Calculated properties

formula & space group & system & functional & remark & result \\
\hline
TaNbCo2Ag4 & P-4m2 & - & DFT (PBEsol) & - & lowest Γ-point phonon frequency excluding acoustic modes (imaginary reported as negative) 77.84 cm⁻¹ \\
hexagonal Zr$_3$PtNiMnAl$_3$ & P$\bar{6}$, hexagonal & - & MACE-MPA-0 (machine-learned potential) & - & lowest Γ-point phonon frequency excluding acoustic modes (imaginary reported as negative) 92.82 cm⁻¹ \\
tetragonal K$_2$UO$_4$ & I4/mmm, tetragonal & +3% biaxial strain in the (100) plane, other dimensions held & r2SCAN meta-GGA & - & lowest Γ-point phonon frequency excluding acoustic modes (imaginary reported as negative) 86.95 cm⁻¹; ⟨ε$_∞$⟩ 3.471; directionally averaged long-wavelength refractive index 1.863 \\
Al2GaPAs2 & Imm2 & - & GFN1-xTB (tight binding) & - & lowest Γ-point phonon frequency excluding acoustic modes (imaginary reported as negative) 68.16 cm⁻¹ \\
KRb5Ag2Br4 & C2/m & - & DFT (PBEsol) & - & lowest Γ-point phonon frequency excluding acoustic modes (imaginary reported as negative) 30.02 cm⁻¹; ⟨ε$_∞$⟩ 3.314; directionally averaged long-wavelength refractive index 1.820 \\
hexagonal SiHBr$_3$ & P6$_3$, hexagonal & - & HSE06+D3 & - & lowest Γ-point phonon frequency excluding acoustic modes (imaginary reported as negative) 21.71 cm⁻¹ \\
tetragonal VW$_7$ & P4/mmm, tetragonal & - & HSE12 & - & lowest Γ-point phonon frequency excluding acoustic modes (imaginary reported as negative) 131.1 cm⁻¹ \\
orthorhombic TaWCo$_3$Al$_3$ & Pmm2, orthorhombic & - & EAM (force field) & - & lowest Γ-point phonon frequency excluding acoustic modes (imaginary reported as negative) -63.46 cm⁻¹ \\
monoclinic Rb$_2$LiI$_3$Br$_6$ & C2/m, monoclinic & - & PET-OMAD-S (machine-learned potential) & - & lowest Γ-point phonon frequency excluding acoustic modes (imaginary reported as negative) -96.22 cm⁻¹ \\
trigonal HfWMn$_4$ & P$\bar{3}$m1, trigonal & - & MACE-MPA-0 (machine-learned potential) & - & lowest Γ-point phonon frequency excluding acoustic modes (imaginary reported as negative) 66.25 cm⁻¹ \\
orthorhombic ordered In$_{0.5}$Ga$_{0.25}$Al$_{0.25}$Sb & Amm2, orthorhombic & -0.5% biaxial strain in the (001) plane & r2SCAN meta-GGA & - & lowest Γ-point phonon frequency excluding acoustic modes (imaginary reported as negative) 34.43 cm⁻¹ \\
Ce2MoO6 & I-42m & - & PET-OMat-S (machine-learned potential) & - & lowest Γ-point phonon frequency excluding acoustic modes (imaginary reported as negative) 62.24 cm⁻¹ \\
tetragonal PtS & - & -1.5% biaxial strain in the (001) plane & DFT-LDA & - & lowest Γ-point phonon frequency excluding acoustic modes (imaginary reported as negative) 102.0 cm⁻¹ \\
monoclinic Ba$_2$C$_2$I & C2/c, monoclinic & - & SevenNet-0 (machine-learned potential) & doubtful: it relaxed to a cell whose proportions differ from the given one's by over 8% & lowest Γ-point phonon frequency excluding acoustic modes (imaginary reported as negative) 22.69 cm⁻¹ \\
tetragonal ZrCdMg$_2$ & P4/mmm, tetragonal & - & HSE06 hybrid DFT & - & lowest Γ-point phonon frequency excluding acoustic modes (imaginary reported as negative) 119.8 cm⁻¹ \\
orthorhombic MnAlSi & Pnma, orthorhombic & - & DFT (PBEsol) & - & lowest Γ-point phonon frequency excluding acoustic modes (imaginary reported as negative) 166.8 cm⁻¹ \\